First-principles data

* 4H polytype of SiC (P6₃mc) in which titanium occupies 1.56% of the carbon sites (7.6×10²⁰ dopants per cm³), ordered neutral k-site dopants, 4 Si neighbors, undoped-host lattice (r2SCAN), site sym. m, w/o SOC: r²SCAN (remark: not checked against measurements) calculated undoped band-gap energy E_g0 2.605 eV
* F-doped GaN (P63mc, 1.39% of N sites substituted, 6.1×10²⁰ cm⁻³), neutral dopant array, unrelaxed cell (undoped r2SCAN lattice), site symmetry m, SOC off: r²SCAN (remark: not checked against measurements) calculated undoped band-gap energy E_g0 2.326 eV
* I:CdSe in the wurtzite (P6₃mc) structure at [I] = 4.9×10²⁰ cm⁻³, i.e. 2.78% of the Se sites, ordered doping with neutral centers, lattice parameters constrained to undoped r2SCAN+rVV10 values, excluding spin-orbit coupling: TASK on r2SCAN geometries (remark: not checked against measurements) calculated undoped band-gap energy E_g0 2.083 eV
* In2O3 (Ia-3) doped with iodine to 9.5×10²⁰ cm⁻³ (2.08% of the oxygen sites), neutral dopants in a periodic supercell, undoped r2SCAN lattice parameters, without SOC: TASK on r2SCAN geometries (remark: not checked against measurements) calculated undoped band-gap energy E_g0 2.672 eV
* Te-doped AlP (F-43m, 3.8×10²⁰ cm⁻³, 1.56% of P sites substituted), neutral dopants in a periodic supercell, undoped r2SCAN lattice parameters, without SOC: LAK on r2SCAN geometries (remark: not checked against measurements) calculated undoped band-gap energy E_g0 2.399 eV
* 2H-phase MoSe2 (P63/mmc) with 2.08% I-for-Se substitution (dopant concentration 6.7×10²⁰ cm⁻³), bulk layered compound, periodic impurities in the neutral charge state, lattice vectors from r2SCAN+rVV10 before doping, SOC off: HSE06 on r2SCAN+rVV10 geometries (remark: not checked against measurements) calculated undoped band-gap energy E_g0 1.388 eV
* Hf-substituted α-Ga2O3 (R-3c) ([Hf] = 2.6×10²¹ cm⁻³, 6.25% of Ga sites), neutral dopants in a periodic supercell, undoped r2SCAN lattice parameters, without SOC: r²SCAN (remark: not checked against measurements) calculated undoped band-gap energy E_g0 3.513 eV